- ScSb3Se4Te2 [Cm, monoclinic], atomically thin sheet, 2 layers thick: r2SCAN+D3(BJ) mean distance to the nearest neighbour 2.786 Å, height between the outermost atoms 16.78 Å, mean spacing of the layers 9.916 Å
- GdRuO4 (001) surface [P2_1/c, monoclinic], 10.8 Å thick: PBEsol (remark: not the ground state; doubtful) mean distance to the nearest neighbour 1.955 Å, distance between the film's outermost nuclei 10.08 Å, shortest distance between two atoms 1.814 Å
- BaO3 (010) surface [Aea2, orthorhombic], 10.7 Å thick: HSE06 mean distance to the nearest neighbour 1.734 Å, distance between the film's outermost nuclei 8.788 Å, shortest distance between two atoms 1.420 Å
- ScPt2Zn [I-4m2], (100) surface, 7.6 Å film: r2SCAN mean distance to the nearest neighbour 2.663 Å, distance between the film's outermost nuclei 5.819 Å, shortest distance between two atoms 2.635 Å
- MgNi2Ga, (110) thin film, approximately 8 Å thick, with Al on the outermost Ga sites: PBEsol mean distance to the nearest neighbour 2.456 Å, height between the outermost atoms 6.631 Å, distance from a replaced site to the nearest atom of the rest of the film 2.437 Å
- MAX-phase Ti2AlN (10-10) surface, 5.1 Å thick: r2SCAN mean distance to the nearest neighbour 2.196 Å, distance between the film's outermost nuclei 5.969 Å, shortest distance between two atoms 2.011 Å
- Pd4CuSn (010) surface [C2/m, monoclinic], 8.6 Å thick: r2SCAN mean distance to the nearest neighbour 2.692 Å, distance between the film's outermost nuclei 7.019 Å, shortest distance between two atoms 2.680 Å
- AuAl (100) surface [P4/nmm, tetragonal], 10.6 Å thick: r2SCAN mean distance to the nearest neighbour 2.569 Å, distance between the film's outermost nuclei 8.791 Å, shortest distance between two atoms 2.560 Å
- AgSn4Se5 (110) surface [I4/m, tetragonal], 19.6 Å thick: r2SCAN mean distance to the nearest neighbour 2.796 Å, distance between the film's outermost nuclei 18.05 Å, shortest distance between two atoms 2.654 Å
- Y3Au2Ga (110) surface [P4/mmm, tetragonal], 10.0 Å thick: r2SCAN mean distance to the nearest neighbour 2.988 Å, distance between the film's outermost nuclei 7.718 Å, shortest distance between two atoms 2.930 Å
- Hf3ZrCN2 (11-20) surface [R3m, rhombohedral], 6.4 Å thick: r2SCAN mean distance to the nearest neighbour 2.112 Å, distance between the film's outermost nuclei 4.943 Å, shortest distance between two atoms 2.022 Å
- Sc2InAl2N5 (010) surface [Imm2, orthorhombic], 4.4 Å thick: HSE06 mean distance to the nearest neighbour 2.094 Å, distance between the film's outermost nuclei 2.499 Å, shortest distance between two atoms 1.988 Å
- InGaSe3 [Cmc2_1, orthorhombic], atomically thin sheet, 2 layers thick: r2SCAN+D3(BJ) mean distance to the nearest neighbour 2.459 Å, height between the outermost atoms 17.66 Å, mean spacing of the layers 10.12 Å
- InSn2 [I4/mmm], (001) surface, 22.1 Å film: r2SCAN mean distance to the nearest neighbour 3.294 Å, distance between the film's outermost nuclei 19.73 Å, shortest distance between two atoms 3.294 Å
- Fe5CoNi4 [P4/mmm], (110) surface, 3.5 Å film: r2SCAN mean distance to the nearest neighbour 2.420 Å, distance between the film's outermost nuclei 2.031 Å, shortest distance between two atoms 2.362 Å
- Y4ScCu5 (110) surface [P4/mmm, tetragonal], 7.2 Å thick: r2SCAN mean distance to the nearest neighbour 2.830 Å, distance between the film's outermost nuclei 4.950 Å, shortest distance between two atoms 2.625 Å
- Ti2TaSb (110) surface [P4/mmm, tetragonal], 9.7 Å thick: r2SCAN mean distance to the nearest neighbour 2.778 Å, distance between the film's outermost nuclei 8.125 Å, shortest distance between two atoms 2.697 Å
- HfZrBiSb, (11-20) thin film, approximately 10 Å thick, with Sn on the outermost Bi sites: PBEsol mean distance to the nearest neighbour 2.815 Å, height between the outermost atoms 8.792 Å, distance from a replaced site to the nearest atom of the rest of the film 2.859 Å
- Ba2SrSn2Sb4 (010) surface [C2/m, monoclinic], 10.7 Å thick: r2SCAN mean distance to the nearest neighbour 3.066 Å, distance between the film's outermost nuclei 8.618 Å, shortest distance between two atoms 2.881 Å
- stibnite Sb2S3 [Pnma], sheet, 2 layers: r2SCAN+D3(BJ) mean distance to the nearest neighbour 2.498 Å, height between the outermost atoms 10.47 Å, mean spacing of the layers 5.756 Å
- HfMo2Ga2 (100) surface [P4/mbm, tetragonal], 10.3 Å thick: r2SCAN mean distance to the nearest neighbour 2.569 Å, distance between the film's outermost nuclei 8.878 Å, shortest distance between two atoms 2.481 Å
- NbRu2Fe (110) surface [P4/mmm, tetragonal], 8.8 Å thick: PBEsol mean distance to the nearest neighbour 2.554 Å, distance between the film's outermost nuclei 6.694 Å, shortest distance between two atoms 2.490 Å
- δ-lithium metaaluminate (110) surface, 8.2 Å thick: HSE06 mean distance to the nearest neighbour 1.838 Å, distance between the film's outermost nuclei 6.960 Å, shortest distance between two atoms 1.741 Å
- Y2IrSi [Amm2], (010) surface, 10.3 Å film: r2SCAN mean distance to the nearest neighbour 2.668 Å, distance between the film's outermost nuclei 8.443 Å, shortest distance between two atoms 2.320 Å
- BaCo2Si2, (101) thin film, ~11 Å thick, indexed on the ordered crystal's axes, outermost Si replaced by Pb: PBEsol mean distance to the nearest neighbour 2.445 Å, height between the outermost atoms 11.46 Å, distance from a replaced site to the nearest atom of the rest of the film 2.491 Å
- Ni5Cu4 (001) surface [I4/mmm, tetragonal], 3.5 Å thick: PBEsol mean distance to the nearest neighbour 2.377 Å, distance between the film's outermost nuclei 1.796 Å, shortest distance between two atoms 2.344 Å
- Rh3Cu (100) surface [I4/mmm, tetragonal], 3.7 Å thick: r2SCAN mean distance to the nearest neighbour 2.549 Å, distance between the film's outermost nuclei 2.200 Å, shortest distance between two atoms 2.525 Å
- Fe3PtPd2 (110) surface [Pmmm, orthorhombic], 6.5 Å thick: PBEsol mean distance to the nearest neighbour 2.585 Å, distance between the film's outermost nuclei 4.324 Å, shortest distance between two atoms 2.569 Å
- Na2ThF6 [P321], (10-10) surface, 5.2 Å film: HSE06 mean distance to the nearest neighbour 2.252 Å, distance between the film's outermost nuclei 3.600 Å, shortest distance between two atoms 2.170 Å
- Tl2ZnSnSe4 (100) surface [I-42m, tetragonal], 4.0 Å thick: HSE06 mean distance to the nearest neighbour 2.735 Å, distance between the film's outermost nuclei 2.507 Å, shortest distance between two atoms 2.531 Å
- Cr2Rh3Zn (101) surface [P4/mmm, tetragonal], 8.5 Å thick: PBEsol mean distance to the nearest neighbour 2.509 Å, distance between the film's outermost nuclei 7.386 Å, shortest distance between two atoms 2.377 Å
- Al2PAs (100) surface [Pca2_1, orthorhombic], 13.6 Å thick: HSE06 mean distance to the nearest neighbour 2.347 Å, distance between the film's outermost nuclei 12.28 Å, shortest distance between two atoms 2.260 Å